Within SevenNet-0 (machine-learned potential), AuBiZr$_{2}$O$_{6}$ (P4/mmm) is found to have an atomic volume of 14 Å^3/atom. GaAl$_{2}$ (I4/mmm) (at 5 GPa) was studied in MS2, where its electronic density of states near the Fermi level (within about 0.2 eV) equals 0.370 states/eV per atom. ordered Zr$_{0.25}$Ti$_{0.75}$O$_{2}$ (P1) was studied in MS2 (remark: doubtful: it includes the strain energy of another functional's geometry), where its enthalpy of formation equals -3.3 eV/atom. In4Se3S (P3m1) was studied in PBE+D3(BJ), where its bulk elastic modulus equals 28 GPa. Within GGA-PBEsol, ZrSSe (P6$_{3}$mc) (remark: doubtful) is found to have an electronic density of states near the Fermi level (within about 0.2 eV) of 0.191 states/eV per atom. Within PBE+U, Ga$_{2}$V$_{2}$O$_{7}$ (Fd$\bar{3}$m) is found to have an atomic volume of 10 Å^3/atom. Within PBE+D3, PbGeC$_{2}$ (P$\bar{4}$m2) (-1% uniaxial strain along [110]) is found to have a softest optical mode frequency at q = 0 (negative if unstable) of 139.9 1/cm. ordered Cd$_{0.5}$Mg$_{0.5}$S (P3m1) was studied in GGA-PBEsol, where its theoretical band-gap energy equals 1.7 eV.